Computed values

compound  symmetry  method  result
rhombohedral W5Nb2  R-3m, No. 166  r²SCAN  interband ε2 (0.5 eV) 41; interband ε2 (0.75 eV) 34; interband ε2 (1 eV) 35; interband ε2 (1.25 eV) 34; interband ε2 (1.5 eV) 31; interband ε2 (2 eV) 24
tetragonal RhRuTaGe  I-4m2, No. 119  r²SCAN  interband ε2 (0.5 eV) 49; interband ε2 (0.75 eV) 36; interband ε2 (1 eV) 25; interband ε2 (1.25 eV) 18; interband ε2 (1.5 eV) 27; interband ε2 (2 eV) 25
tetragonal Cu3Pd  I4/mmm, No. 139  r²SCAN  interband ε2 (3 eV) 9.3; interband ε2 (5 eV) 4.7
cubic Pd16Mg6Si7  Fm-3m, No. 225  r²SCAN  interband ε2 (3 eV) 7.9; interband ε2 (5 eV) 5.6
hexagonal HfTe2  P63mc, No. 186  r2SCAN+rVV10  interband ε2 (0.5 eV) 0.02; interband ε2 (0.75 eV) 0.15; interband ε2 (1 eV) 6.7; interband ε2 (1.25 eV) 12; interband ε2 (1.5 eV) 28; interband ε2 (2 eV) 11
WPd5Cu4  P4/mmm  r²SCAN  interband ε2 (0.5 eV) 81; interband ε2 (0.75 eV) 65; interband ε2 (1 eV) 45; interband ε2 (1.25 eV) 36; interband ε2 (1.5 eV) 25; interband ε2 (2 eV) 20
tetragonal Ga2AuRhLa  P4/nmm, No. 129  r²SCAN  interband ε2 (3 eV) 7.5; interband ε2 (5 eV) 6.3
orthorhombic CoSrSi2  Cmcm, No. 63  r²SCAN  interband ε2 (3 eV) 10; interband ε2 (5 eV) 6.8
tetragonal RhSc2La  P4/mmm, No. 123  r²SCAN  interband ε2 (3 eV) 7.0; interband ε2 (5 eV) 7.3
Mg2AuGa2  C2/m  r²SCAN  interband ε2 (3 eV) 14; interband ε2 (5 eV) 3.5
NbWSeS3  Pm  r2SCAN+rVV10  interband ε2 (0.5 eV) 29; interband ε2 (0.75 eV) 9.5; interband ε2 (1 eV) 2.1; interband ε2 (1.25 eV) 0.70; interband ε2 (1.5 eV) 0.45; interband ε2 (2 eV) 1.0
tetragonal InNi2Nd2  P4/mbm, No. 127  r²SCAN  interband ε2 (3 eV) 12; interband ε2 (5 eV) 6.6
tetragonal In2NiFeLa6  I4mm, No. 107  r²SCAN  interband ε2 (0.5 eV) 56; interband ε2 (0.75 eV) 51; interband ε2 (1 eV) 27; interband ε2 (1.25 eV) 22; interband ε2 (1.5 eV) 22; interband ε2 (2 eV) 17
tetragonal Ga2Ni9V  P4/mmm, No. 123  r²SCAN  interband ε2 (3 eV) 13; interband ε2 (5 eV) 6.5
orthorhombic PtSc2Y  Immm, No. 71  r²SCAN  interband ε2 (3 eV) 6.8; interband ε2 (5 eV) 7.5
TiIrSi  Pnma  r²SCAN  interband ε2 (0.5 eV) 25; interband ε2 (0.75 eV) 14; interband ε2 (1 eV) 24; interband ε2 (1.25 eV) 27; interband ε2 (1.5 eV) 28; interband ε2 (2 eV) 23